formula, symmetry, case, theory, remark, result
Fe7Al2, P-3m1, 10 GPa, PBEsol, doubtful, shortest distance from Fe to its first shell of neighbours 2.303 Å
MnFe6, C2/m, -, PBEsol, not the ground state; doubtful, shortest distance from Fe to its first shell of neighbours 2.402 Å; longest distance from Fe to its first shell of neighbours 2.428 Å